DFT results

r2SCAN+rVV10 gives Al1 Cl4 Ga1 [Pnna] a K0 of 16 GPa.
r2SCAN+rVV10 predicts that the neutral V_Te defect in Ge1 Pb4 Te5 [R-3m] has a change in net spin moment caused by a single vacancy of 0.00 μ_B.
r2SCAN gives Pr4 Rh7 Sb6 [Im-3m] (remark: 4f moments left out) a magnetization M of 0.00 μB per atom.
HSE06 gives Ag2 Al1 Te4 Tl1 [I-4] a calculated minimum direct energy gap of 0.91 eV.